First-principles data

Mn₂FeCoAs₈ [C2/m] by GGA-PBEsol -> average bond length from Fe to its 6 closest atoms 2.346 Å, average bond length from Co to its 6 closest atoms 2.360 Å